{"formula": "zircon (ZrSiO4)", "case": "Y_{Zr}–N_{O} center, lowest formation energy configuration for each q", "xc": "DD-r²SCAN", "remark": "the pair may not be bound; not checked against measurements", "(-1/-2) double acceptor level above the valence band [eV]": 3.81, "pressure coefficient of ε(-1/-2) − EV [meV/GPa]": 8, "d[EC − ε(-1/-2)]/dP [meV/GPa]": 19}
{"formula": "In-Ga-Zn oxide (amorphous, 2:1:2 metal atomic ratio)", "case": "O atom (of a hydroxyl; neighbours Ga at 1.98 Å (which has 4 O), In at 2.24 Å (5 O), In at 2.31 Å (6 O); H at 1.031 Å; 1.03 Å from the defect) at interstitial H (charge +1; as a hydroxyl; nearest metals In at 2.6 Å, In at 2.7 Å, Ga at 2.7 Å, In at 2.8 Å and In at 3.0 Å)", "xc": "r²SCAN with a full core hole", "remark": "such values missed their lab check; a learned potential made the glass", "ΔE_onset (O K-edge XAS, relative to the same atom without the defect) [eV]": 1.42, "ΔE_centroid (O K-edge XAS, relative to the same atom without the defect) [eV]": 1.12}
{"formula": "a single Nb adatom on Pt(100)", "xc": "r²SCAN+rVV10", "remark": "this method missed its lab check on metal adatoms; one such structure, met by chance", "E_ads relative to the isolated atom, incorporated or surface-restructured configuration [eV]": -9.017}
{"formula": "wurtzite AlN", "sg": "P63mc", "case": "Ga on Al's site next to Mg on Al's site, charge 0, spin 1/2, about Cs symmetry, nucleus: N with 3 Al at 1.84 to 1.88 Å and 1 Mg at 1.99 Å, 3.31 Å from the atom with the most spin, mean of 2 alike", "xc": "HSE06 hybrid DFT", "principal component of A(¹⁴N) with the smallest absolute value [MHz]": -0.59, "principal component of A(¹⁴N) with the second-largest magnitude [MHz]": -0.60, "¹⁴N HFC tensor principal value of greatest magnitude [MHz]": 6.24, "core contribution to A_iso(¹⁴N) [MHz]": -2.19}
{"formula": "α-cristobalite SiO2(101) with 4.9 single silanols per nm²", "case": "O atom (in C4H10GaO3; bonded to C and O) of the adsorbed product of the step O-GaEt2* + O3 → O-GaEt(CH2CH2-OOOH)* (earlier: GaEt3 binds at O-H and loses Et as C2H6), coverage 0.61 per nm²", "xc": "PBEsol ΔSCF on r²SCAN+rVV10 geometries", "remark": "not checked against measurements; the product may have lower forms; less sure, as electrons probably drifted into a level that the hole pulls down", "O 1s core-level shift (CLS) from O bonded to O in the free O3 molecule [eV]": -2.99}
{"formula": "otherwise clean pseudomorphic Si0.5Ge0.5(001)-2×1 on Si (−2.0% in-plane strain)", "case": "reaction NH* → N* + H* (decomposition of an adsorbed fragment; the group's H moves to a surface Ge atom that is two bonds from its site) bridging the two atoms of one dimer (Si and Si), 2.36 nm² slab cell", "xc": "transition-state theory on rev-vdW-DF2//r²SCAN+rVV10", "remark": "r2SCAN+rVV10 missed its lab check on barriers; one random arrangement of the alloy", "lg(k/s⁻¹) at 400 °C": 0.9, "lg(k/s⁻¹) at 600 °C": 3.7, "lg(k/s⁻¹) at 800 °C": 5.4, "lg(k/s⁻¹) at 1000 °C": 6.6}
{"formula": "TaCp2 adsorbed on N-terminated ε-TaN(10-11)", "xc": "rev-vdW-DF2", "shortest interfacial Ta–N bond, adsorbate Ta to surface N [Å]": 2.09, "nearest-neighbour distance from adsorbate Ta to surface Ta [Å]": 2.87, "shortest interfacial C–Ta bond, adsorbate C to surface Ta [Å]": 2.34, "shortest interfacial C–N bond, adsorbate C to surface N [Å]": 1.48, "maximum Ta–C bond distance in the adsorbate [Å]": 2.52, "length of the longest C-C bond within the adsorbed species [Å]": 1.59}
{"formula": "perovskite PbTiO3", "case": "(110) film at -2% biaxial strain, space group Pm, pseudocubic axes a ≤ b", "xc": "r²SCAN+rVV10", "remark": "not checked against measurements", "mean polar off-centring of titanium along the a axis [Å]": 0.067, "site-averaged Ti polar displacement δb [Å]": 0.258, "polar displacement parallel to c averaged over titanium sites [Å]": 0.000}
{"formula": "zinc-blende CdTe", "sg": "#216", "case": "Ta_{Cd}, spin-polarized, total moment 0 μB at charge state +3 and 1 μB at charge state +2", "xc": "r2SCAN meta-GGA", "remark": "from an extrapolated curve; such barriers missed their lab check, and real ones can be far lower", "classical electron-capture energy barrier from the crossing of the configuration-coordinate curves, initial charge +3 [eV]": 0.66}
{"formula": "N_O substitutional defect near the SiO2/GaN interface, polar-face model", "case": "SiO2/GaN interface #2 (N-polar, (000-1)), 6.0 Å on the amorphous SiO2 side, bonded to 2 Si", "xc": "HSE06 hybrid DFT", "remark": "one site in one model; this method missed its lab check", "14N isotropic hyperfine interaction at the main spin-bearing atom, charge state +1 [MHz]": 29.2}
{"formula": "reaction chd* → cyclo[CH2CHCHCHCHCH]* + H* on Rh(111) precovered with 2.5 Me-amd per nm²", "case": "1.57 nm² cell, Me-amd: N,N'-dimethylacetamidinate, chd: 1,3-cyclohexadiene", "xc": "harmonic transition-state theory on RPBE//rev-vdW-DF2", "remark": "any barrier to entering the layer is left out; may be too fast, as any rise to the separated fragments isn't counted", "common logarithm of the reaction probability per surface collision from the gas phase at 300 °C, layer blocking not included": -19.8}
{"formula": "hydroxylated monoclinic HfO2(-111), with 2.3 terminal OH and 2.3 bridging OH per nm²", "case": "surface O atom (bonded to Hf, and to Al of the adsorbate; 0.1 Å above the adsorbate-free surface's top heavy atom) beside the adsorbed product of the step O-H* + O-AlMe(OiPr)* → (O)2Al(OiPr)* + CH4 (earlier: AlMe2(OiPr) monomer binds at O-H and loses Me as CH4), coverage 0.76 per nm²", "xc": "HSE06 ΔSCF on r²SCAN+rVV10 geometries", "remark": "its lab check passed, but had no case like this; the product may have lower forms", "EB(O 1s) (adsorbate-free surface E_vac = 0, calibrated to one experimental line) [eV]": 534.55, "O 1s CLS relative to the substrate component [eV]": -0.65}
{"formula": "Ir(111), with a quarter layer of O in fcc hollows (2×2)", "case": "band of the bend of CH bonded to two C and Pt (mixed with the C-C stretch of CH bonded to two C and Pt; the 3rd highest in wavenumber of 6 such; one mode per cell) at the reacting site after the step Pt(MeCp)Me3 → C9H15Pt* + H* (Pt(MeCp)Me3 dissociates at a C-H bond of the ring's methyl), 1.0 nm² cell", "xc": "r²SCAN+rVV10", "remark": "not checked against measurements; the product may have lower forms", "infrared intensity per cell for polarization perpendicular to the surface [km/mol]": 0.8}
{"formula": "(100)-oriented Si slab with a 2×1 reconstruction and every dimer atom singly terminated by F", "case": "one impact of a neutral 50 eV Ar atom, incidence angle 55° to the normal, impact parameters 1.84 Å (F, 1.5 Å above the top) and 1.23 Å (F, 1.5 Å above the top), 0 K, depth zero at the highest host atom, positive inward, negative outward", "xc": "r²SCAN molecular dynamics", "remark": "one trajectory, not a mean", "projectile depth at 421.3 fs [Å]": -4.05}
{"formula": "clean Ru(10-10) surface after uptake of 6.5 I atoms/nm²", "case": "reaction I(g) → I(surface), lateral cell area of 0.92 nm²", "xc": "RPBE//r²SCAN+rVV10", "remark": "r2SCAN+rVV10 missed its lab check; its electronic state is in doubt; r2SCAN+rVV10's magnetism here may be an artefact", "mean ΔE_rxn from zero up to this coverage [eV]": -2.60}
{"formula": "an O vacancy near the interface of amorphous Al2O3 on monolayer WSe2", "case": "4.8 Å into the amorphous Al2O3 from interface 1, at a site bonded to 3 Al", "xc": "HSE06+D3(BJ)", "remark": "one site in one model; this method missed its lab check", "27Al isotropic hyperfine interaction at the main spin-bearing atom, charge state +1 [MHz]": 382.8}
{"formula": "O vacancy with added NH near the interface of amorphous SiO2 on amorphous InGaZnO4", "case": "0.7 Å into the a-InGaZnO4 from interface 2", "xc": "HISS", "remark": "one site in one model; a lower structure may be missing; not checked against measurements", "passivation energy relative to N2 and H2 molecular reservoirs (negative = exothermic), EF at midgap of amorphous InGaZnO4 [eV]": 1.02, "passivation energy, NH3 in and H2 out, exothermic < 0, Fermi level at amorphous InGaZnO4 mid-gap [eV]": 2.25}
{"formula": "the gas-phase ligand exchange Al(C2H5)Cl2 + Zn(C2H5)2 → Al(C2H5)2Cl + Zn(C2H5)Cl", "xc": "ωB97M-V//ωB97X-D3(BJ)", "remark": "not checked against measurements", "298 K reaction enthalpy [kJ/mol]": -5.9, "ΔG of reaction at 100 °C and 1 bar [kJ/mol]": -1.9, "ΔG of reaction at 200 °C and 1 bar [kJ/mol]": -0.8, "ΔG of reaction at 300 °C and 1 bar [kJ/mol]": 0.4, "ΔG of reaction at 400 °C and 1 bar [kJ/mol]": 1.5}
{"formula": "a-InGaZnO4 at a low density of 5.24 g/cm³", "case": "O atom (neighbours Ga at 1.85 Å (which has 4 O), Ga at 1.93 Å (5 O), Zn at 2.12 Å (4 O), In at 2.25 Å (6 O); 3.6 Å from the defect) at an O vacancy (charge 0; the missing O was bonded to 2 In and 1 Ga; nearest metals In at 1.7 Å, In at 1.8 Å, Ga at 2.2 Å, Ga at 2.9 Å and In at 3.4 Å), 1 eV smearing, energy calibration from the experimental ZnO peak position", "xc": "LAK with a full core hole on r²SCAN geometries", "remark": "not checked against measurements; a learned potential made the glass", "maximum cross-section σ_max of the 1st of 3 O K-edge absorption peaks [Mb]": 0.83, "O K-edge XANES peak height (absolute cross section, 2nd of 3 peaks) [Mb]": 1.10, "peak absorption cross section σ_peak at the oxygen K edge (3rd peak out of 3) [Mb]": 0.77}
{"formula": "bilayer of HfSSe (S-Hf-Se from the bottom) on GaSe sliding from AbbA BaC to AbbA CbA stacking", "case": "stacking listed bottom to top, anions in uppercase, layers strained to a common in-plane lattice constant", "xc": "r²SCAN+rVV10", "remark": "not checked against measurements; the shear stress is rough", "peak interlayer shear stress (out of AbbA CbA stacking) [MPa]": 326}
{"formula": "hydroxylated wurtzite ZnO(0001) (5.6 bridging OH/nm²)", "case": "surface O atom (bonded to 2 Zn, and to Sn of the adsorbate; 0.2 Å above the adsorbate-free surface's top heavy atom) beside the adsorbed product of the step O-Sn(OMe)3* + H2O → O-Sn(OH)(OMe)2* + MeOH (earlier: Sn(OMe)4 monomer binds at O-H and loses OMe as MeOH), adsorbate coverage of 0.92 per nm²", "xc": "r²SCAN ΔSCF on r²SCAN+rVV10 geometries", "remark": "its lab check passed, but had no case like this; the slab has an unscreened polarization field; the slab's own field lowers the top's lines by roughly 0.2 eV against the substrate's; the product may have lower forms", "EB(O 1s) (adsorbate-free surface E_vac = 0, calibrated to one experimental line) [eV]": 532.79, "O 1s CLS relative to the substrate component [eV]": -0.49, "O 1s CLS in the initial-state approximation, relative to the substrate peak [eV]": -0.58}
{"formula": "amorphous In-Zn oxide (In:Zn = 1:5)", "case": "O atom (of those within 4 Å) whose 1s level changes most at an O vacancy holding one H (charge +1)", "xc": "LAK ΔSCF on r²SCAN geometries", "remark": "not checked against measurements; a learned potential made the glass; some sites include a lasting rearrangement of the glass", "intersite spread in the chemical shift of the O 1s photoelectron binding energy (1σ, 19 sites) [eV]": 0.37}
{"formula": "substitutional P on the Si site with added H near the HfO2/Si(001) interface", "case": "in the silicon, 0.4 Å away from interface 1 with HfO2, top (001) face", "xc": "HSE06 hybrid DFT", "remark": "one site in one model; the passivant doesn't stay bonded at the defect", "net spin moment of the cell at charge +1 [μ_B]": 1, "largest local magnetic moment by Hirshfeld analysis, on P, charge state +1 [μ_B]": 0.14}
{"formula": "clean W(110)", "case": "Si atom (in SiH; bonded to H, and to 4 W of the surface) of the adsorbed product of the step SiH2* → SiH* + H* (earlier: SiH4 dissociates at its bond to H, then the fragment gives H to the face), adsorbate coverage of 0.88 per nm²", "xc": "RPBE ΔSCF on r²SCAN+rVV10 geometries", "remark": "not checked against measurements; the product may have lower forms", "XPS chemical shift of Si 2p3/2 vs. Si bonded to 4 H in SiH4(g) (adsorbate-free surface work function added) [eV]": -3.69}